{"compound": "Li2HgSiSe4", "space_group": "I-42m", "method": "r²SCAN+rVV10", "calculated density [g cm⁻³]": 4.92, "ΔE vs. competing phases [meV/atom]": -10, "atomization energy per atom [eV atom⁻¹]": 3.28}
{"compound": "Sr5Si2P", "space_group": "I4/mcm", "method": "r²SCAN+rVV10", "calculated density [g cm⁻³]": 3.57, "ΔE vs. competing phases [meV/atom]": 29, "atomization energy per atom [eV atom⁻¹]": 3.57, "DOS(E_F) [per eV per atom]": 0.03}
{"compound": "AlMn5Ti6", "space_group": "Immm", "method": "r2SCAN", "calculated density [g cm⁻³]": 5.60, "ΔE vs. competing phases [meV/atom]": 44, "atomization energy per atom [eV atom⁻¹]": 4.15, "DOS(E_F) [per eV per atom]": 0.96}
{"compound": "Sc5BSe4", "space_group": "C2/m", "method": "r2SCAN", "calculated density [g cm⁻³]": 4.71, "ΔE vs. competing phases [meV/atom]": 14, "atomization energy per atom [eV atom⁻¹]": 5.29, "DOS(E_F) [per eV per atom]": 0.33}
{"compound": "AlIn2As3", "space_group": "I-4m2", "method": "r²SCAN+rVV10", "calculated density [g cm⁻³]": 5.09, "ΔE vs. competing phases [meV/atom]": 13, "atomization energy per atom [eV atom⁻¹]": 3.47}
{"compound": "SrLaN2", "space_group": "C2/m", "method": "r2SCAN", "calculated density [g cm⁻³]": 5.32, "ΔE vs. competing phases [meV/atom]": 43, "atomization energy per atom [eV atom⁻¹]": 4.89, "DOS(E_F) [per eV per atom]": 0.20}
{"compound": "Ag3F8", "space_group": "P21/c", "method": "r2SCAN", "calculated density [g cm⁻³]": 5.28, "ΔE vs. competing phases [meV/atom]": -5, "atomization energy per atom [eV atom⁻¹]": 2.65}
{"compound": "geikielite (MgTiO3)", "space_group": "R-3", "method": "r2SCAN", "calculated density [g cm⁻³]": 3.91, "ΔE vs. competing phases [meV/atom]": -20, "atomization energy per atom [eV atom⁻¹]": 6.22, "lab value": "density 3.895 g/cm³ (geikielite)"}
{"compound": "Cu8In4Al4PTe15", "space_group": "P1", "method": "r2SCAN", "calculated density [g cm⁻³]": 5.56, "ΔE vs. competing phases [meV/atom]": 23, "atomization energy per atom [eV atom⁻¹]": 3.27, "DOS(E_F) [per eV per atom]": 0.25}
{"compound": "CdNi6Sb", "space_group": "Fm-3m", "method": "r2SCAN", "calculated density [g cm⁻³]": 9.73, "ΔE vs. competing phases [meV/atom]": 85, "atomization energy per atom [eV atom⁻¹]": 3.91, "DOS(E_F) [per eV per atom]": 0.72}
{"compound": "Ga6Mn2Hf3", "space_group": "Pmmn", "method": "r2SCAN", "calculated density [g cm⁻³]": 9.73, "ΔE vs. competing phases [meV/atom]": -12, "atomization energy per atom [eV atom⁻¹]": 4.33, "DOS(E_F) [per eV per atom]": 0.49}
{"compound": "Cd15AgO8Te8", "space_group": "C2", "method": "r2SCAN", "calculated density [g cm⁻³]": 6.44, "ΔE vs. competing phases [meV/atom]": 158, "atomization energy per atom [eV atom⁻¹]": 2.60}